Calculated properties

| compound | case | theory | remark | result |
|---|---|---|---|---|
| Sc2O3 in non-crystalline form | one triplet O2 molecule, at one cell's bottleneck, in a ring of 4 Sc and 4 O atoms, centred 1.1 Å from the nearest atom of the undisturbed glass, closest contact O to Sc 2.21 Å | transition-state theory on r²SCAN+rVV10 | not checked against measurements; a learned potential made the glass; bonds of the glass change; the search can miss sites where the gas takes an electron or reacts; for the intact gas, which may also react with the glass; the gas is partly an ion, which semilocal DFT favours; some of the gas's spin passes to the glass; one of the path's saddles is unconfirmed, so the barrier may be too low; a lower path may be missing; uncertain by an order of magnitude or more; a real film may be far more permeable | common logarithm of that cell's permeation coefficient in mol/(m s Pa) for a dilute gas at 25 °C -69.1; common logarithm of that cell's permeation coefficient in mol/(m s Pa) for a dilute gas at 200 °C -49.4; common logarithm of that cell's permeation coefficient in mol/(m s Pa) for a dilute gas at 400 °C -39.4 |
| a-SiOₓ (x = 1.75, Si40O70 model) | one triplet O2 molecule | transition-state theory on r²SCAN on r²SCAN+rVV10 geometries | not checked against measurements; the glass is a bond-switching model; the search can miss sites where the gas takes an electron or reacts; may hold only below about 10^5 Pa; uncertain by an order of magnitude or more; a real film may be far more permeable | dilute-gas permeability at 25 °C (log10 of the value in mol/(m s Pa), median of 5 cells) -32.2 |
| SnO2 in non-crystalline form | one Ne atom | transition-state theory on r²SCAN on r²SCAN+rVV10 geometries | not checked against measurements; a learned potential made the glass; uncertain by an order of magnitude or more; a real film may be far more permeable | dilute-gas permeability at 25 °C (log10 of the value in mol/(m s Pa), median of 5 cells) -63.1; dilute-gas permeability at 200 °C (log10 of the value in mol/(m s Pa), median of 5 cells) -44.9; dilute-gas permeability at 400 °C (log10 of the value in mol/(m s Pa), median of 5 cells) -35.7 |
| InGaZnO4 in non-crystalline form | one Kr atom, at one cell's bottleneck, centred 1.64 Å from the nearest atom of the undisturbed glass, closest contact Kr to Zn 2.60 Å | transition-state theory on r²SCAN+rVV10 | not checked against measurements; a learned potential made the glass; bonds of the glass change; the gas only turns or shifts at the saddle; one of the path's saddles is unconfirmed, so the barrier may be too low; a lower path may be missing; uncertain by an order of magnitude or more; a real film may be far more permeable | common logarithm of that cell's permeation coefficient in mol/(m s Pa) for a dilute gas at 25 °C -98.3; common logarithm of that cell's permeation coefficient in mol/(m s Pa) for a dilute gas at 200 °C -67.3; common logarithm of that cell's permeation coefficient in mol/(m s Pa) for a dilute gas at 400 °C -51.6 |
| amorphous MgAl2O4 | one Ar atom, at one cell's bottleneck, in a ring of 4 Al, 1 Mg and 5 O atoms, centred 1.12 Å from the nearest atom of the undisturbed glass, closest contact Ar to Al 2.24 Å | transition-state theory on r²SCAN+rVV10 | not checked against measurements; a learned potential made the glass; bonds of the glass change; a lower path may be missing; uncertain by an order of magnitude or more; a real film may be far more permeable | common logarithm of that cell's permeation coefficient in mol/(m s Pa) for a dilute gas at 25 °C -84.3; common logarithm of that cell's permeation coefficient in mol/(m s Pa) for a dilute gas at 200 °C -58.5; common logarithm of that cell's permeation coefficient in mol/(m s Pa) for a dilute gas at 400 °C -45.4 |
| As2Se3 in non-crystalline form | one H2O molecule | transition-state theory on rev-vdW-DF2 on r²SCAN+rVV10 geometries | not checked against measurements; a learned potential made the glass; uncertain by an order of magnitude or more; a real film may be far more permeable; in some cells one of the path's saddles is unconfirmed, so the barrier may be too low, or a lower path may be missing | dilute-gas permeability at 200 °C (log10 of the value in mol/(m s Pa), median of 5 cells) -18.5; dilute-gas permeability at 400 °C (log10 of the value in mol/(m s Pa), median of 5 cells) -17.4 |
| amorphous GeS2 | one NH3 molecule | transition-state theory on PBE0-D3(BJ) on r²SCAN+rVV10 geometries | not checked against measurements; a learned potential made the glass; uncertain by an order of magnitude or more; a real film may be far more permeable; in some cells one of the path's saddles is unconfirmed, so the barrier may be too low, or a lower path may be missing, or the barrier is only a lower bound for its path, or the top is approximate, as no saddle converged | dilute-gas permeability at 200 °C (log10 of the value in mol/(m s Pa), median of 5 cells) -15.5; dilute-gas permeability at 400 °C (log10 of the value in mol/(m s Pa), median of 5 cells) -15.4 |
| GeO2 in non-crystalline form | one N2 molecule, at one cell's bottleneck, in a ring of 8 Ge and 8 O atoms, centred 2.1 Å from the nearest atom of the undisturbed glass, closest contact N to O 2.56 Å | transition-state theory on r²SCAN+rVV10 | not checked against measurements; a learned potential made the glass; the top is approximate, as no saddle converged; uncertain by an order of magnitude or more; a real film may be far more permeable | common logarithm of that cell's permeation coefficient in mol/(m s Pa) for a dilute gas at 25 °C -27.0; common logarithm of that cell's permeation coefficient in mol/(m s Pa) for a dilute gas at 200 °C -22.6; common logarithm of that cell's permeation coefficient in mol/(m s Pa) for a dilute gas at 400 °C -20.3 |
| GeSe2 in non-crystalline form | one NH3 molecule, at one cell's bottleneck, centred 2.15 Å from the nearest atom of the undisturbed glass, closest contact H to Se 2.62 Å | transition-state theory on r²SCAN+rVV10 | not checked against measurements; a learned potential made the glass; may hold only below about 10^2 Pa; one of the path's saddles is unconfirmed, so the barrier may be too low; a lower path may be missing; uncertain by an order of magnitude or more; a real film may be far more permeable | common logarithm of that cell's permeation coefficient in mol/(m s Pa) for a dilute gas at 25 °C -20.3 |
| amorphous La2Si2O7 | one H2O molecule | transition-state theory on PBE0-D3(BJ) on r²SCAN+rVV10 geometries | not checked against measurements; a learned potential made the glass; for the intact gas, which may also react with the glass; uncertain by an order of magnitude or more; a real film may be far more permeable; in some cells what the saddle joins is unconfirmed, or the barrier is only a lower bound for its path, or a lower path may be missing | dilute-gas permeability at 200 °C (log10 of the value in mol/(m s Pa), median of 5 cells) -25.5; dilute-gas permeability at 400 °C (log10 of the value in mol/(m s Pa), median of 5 cells) -22.9; dilute-gas permeability at 900 °C (log10 of the value in mol/(m s Pa), median of 5 cells) -20.1 |
| ZrSiO4 in non-crystalline form | one Ar atom, at one cell's bottleneck, in a ring of 1 Zr, 6 Si and 7 O atoms, centred 1.68 Å from the nearest atom of the undisturbed glass, closest contact Ar to O 2.60 Å | transition-state theory on r²SCAN+rVV10 | not checked against measurements; a learned potential made the glass; uncertain by an order of magnitude or more; a real film may be far more permeable | common logarithm of that cell's permeation coefficient in mol/(m s Pa) for a dilute gas at 25 °C -50.9; common logarithm of that cell's permeation coefficient in mol/(m s Pa) for a dilute gas at 200 °C -37.4; common logarithm of that cell's permeation coefficient in mol/(m s Pa) for a dilute gas at 400 °C -30.5; common logarithm of that cell's permeation coefficient in mol/(m s Pa) for a dilute gas at 900 °C -23.6 |
| TiSi2O6 in non-crystalline form | one triplet O2 molecule | transition-state theory on PBE0-D3(BJ) on r²SCAN+rVV10 geometries | not checked against measurements; a learned potential made the glass; the search can miss sites where the gas takes an electron or reacts; uncertain by an order of magnitude or more; a real film may be far more permeable | dilute-gas permeability at 25 °C (log10 of the value in mol/(m s Pa), median of 5 cells) -31.7; dilute-gas permeability at 200 °C (log10 of the value in mol/(m s Pa), median of 5 cells) -25.7; dilute-gas permeability at 400 °C (log10 of the value in mol/(m s Pa), median of 5 cells) -22.6; dilute-gas permeability at 900 °C (log10 of the value in mol/(m s Pa), median of 5 cells) -19.2 |
| Ga2O3 in non-crystalline form | one triplet O2 molecule, at one cell's bottleneck, in a ring of 6 Ga and 6 O atoms, centred 1.56 Å from the nearest atom of the undisturbed glass, closest contact O to O 2.32 Å | transition-state theory on r²SCAN+rVV10 | not checked against measurements; a learned potential made the glass; bonds of the glass change; the search can miss sites where the gas takes an electron or reacts; uncertain by an order of magnitude or more; a real film may be far more permeable | common logarithm of that cell's permeation coefficient in mol/(m s Pa) for a dilute gas at 25 °C -66.6; common logarithm of that cell's permeation coefficient in mol/(m s Pa) for a dilute gas at 200 °C -47.7; common logarithm of that cell's permeation coefficient in mol/(m s Pa) for a dilute gas at 400 °C -38.0 |
| Si-rich hydrogenated amorphous silicon nitride (a-SiN:H, 13 at.% H, Si52N56H16 supercell) | one Ar atom, at one cell's bottleneck, in a ring of 6 Si and 4 N atoms, centred 1.06 Å from the nearest atom of the undisturbed glass, closest contact Ar to H 2.13 Å | transition-state theory on r²SCAN+rVV10 | not checked against measurements; the glass is a bond-switching model; uncertain by an order of magnitude or more; a real film may be far more permeable | common logarithm of that cell's permeation coefficient in mol/(m s Pa) for a dilute gas at 25 °C -106.1; common logarithm of that cell's permeation coefficient in mol/(m s Pa) for a dilute gas at 200 °C -72.2; common logarithm of that cell's permeation coefficient in mol/(m s Pa) for a dilute gas at 400 °C -55.0 |
| amorphous SiO2 of ordinary density, built by bond switching | one HF molecule, at one cell's bottleneck, in a ring of 8 Si and 8 O atoms, centred 1.98 Å from the nearest atom of the undisturbed glass, closest contact H to O 1.60 Å | transition-state theory on r²SCAN+rVV10 | not checked against measurements; the glass is a bond-switching model; uncertain by an order of magnitude or more; a real film may be far more permeable | common logarithm of that cell's permeation coefficient in mol/(m s Pa) for a dilute gas at 200 °C -16.4; common logarithm of that cell's permeation coefficient in mol/(m s Pa) for a dilute gas at 400 °C -15.9; common logarithm of that cell's permeation coefficient in mol/(m s Pa) for a dilute gas at 900 °C -15.4 |
| amorphous Al3O3N | one Ne atom, at one cell's bottleneck, in a ring of 5 Al, 1 N and 4 O atoms, centred 1.07 Å from the nearest atom of the undisturbed glass, closest contact Ne to Al 2.10 Å | transition-state theory on r²SCAN+rVV10 | not checked against measurements; a learned potential made the glass; bonds of the glass change; uncertain by an order of magnitude or more; a real film may be far more permeable | common logarithm of that cell's permeation coefficient in mol/(m s Pa) for a dilute gas at 25 °C -65.5; common logarithm of that cell's permeation coefficient in mol/(m s Pa) for a dilute gas at 200 °C -46.4; common logarithm of that cell's permeation coefficient in mol/(m s Pa) for a dilute gas at 400 °C -36.7 |
| LaAlO3 in non-crystalline form | one H2 molecule, at one cell's bottleneck, centred 1.73 Å from the nearest atom of the undisturbed glass, closest contact H to O 1.53 Å | transition-state theory on r²SCAN+rVV10 | not checked against measurements; a learned potential made the glass; bonds of the glass change; for the intact gas, which may also react with the glass; the gas reacts beyond the saddle; uncertain by an order of magnitude or more; a real film may be far more permeable | common logarithm of that cell's permeation coefficient in mol/(m s Pa) for a dilute gas at 25 °C -38.3; common logarithm of that cell's permeation coefficient in mol/(m s Pa) for a dilute gas at 200 °C -29.2; common logarithm of that cell's permeation coefficient in mol/(m s Pa) for a dilute gas at 400 °C -24.7 |
| HfAl2O5 in non-crystalline form | one triplet O2 molecule, at one cell's bottleneck, in a ring of 6 Al, 1 Hf and 7 O atoms, centred 1.85 Å from the nearest atom of the undisturbed glass, closest contact O to O 2.13 Å | transition-state theory on r²SCAN+rVV10 | not checked against measurements; a learned potential made the glass; bonds of the glass change; the search can miss sites where the gas takes an electron or reacts; for the intact gas, which may also react with the glass; the gas is partly an ion, which semilocal DFT favours; some of the gas's spin passes to the glass; one of the path's saddles is unconfirmed, so the barrier may be too low; a lower path may be missing; uncertain by an order of magnitude or more; a real film may be far more permeable | common logarithm of that cell's permeation coefficient in mol/(m s Pa) for a dilute gas at 25 °C -94.8; common logarithm of that cell's permeation coefficient in mol/(m s Pa) for a dilute gas at 200 °C -65.5; common logarithm of that cell's permeation coefficient in mol/(m s Pa) for a dilute gas at 400 °C -50.6 |